Computed values

## hydroxylated wurtzite ZnO(0001), with 5.6 bridging OH per nm², C atom (in C4H10AlO; bonded to 3 H and C; one of 2 alike) of the adsorbed product of the step O-H* + AlMe2(OiPr) → O-AlMe(OiPr)* + CH4, coverage 0.92 per nm²
PBEsol ΔSCF on r2SCAN+rVV10 geometries results
remark: not checked against measurements; the slab has an unscreened polarization field; the product may have lower forms
C 1s core-level shift (CLS) referenced to the C atom with 3 H and one C as neighbors in an isolated AlMe2(OiPr) molecule: -2.03 eV

## OH-terminated α-cristobalite SiO₂(101) bearing 4.9 single Si–OH groups per square nanometer, C atom (in C6H16HfN2O; bonded to 2 H, N and C; one of 2 alike) of the adsorbed product of the step O-Hf(NEtMe)3* + O → O-HfO(NEtMe)2* + NEtMe (earlier: Hf(NEtMe)4 binds at O-H and loses NEtMe as HNEtMe), coverage 0.61 per nm²
PBEsol ΔSCF on r2SCAN+rVV10 geometries results
remark: not checked against measurements; the product may have lower forms
E_B(C 1s) − E_B(C 1s of C bonded to 2 H, N and C in gas-phase Hf(NEtMe)4): 0.68 eV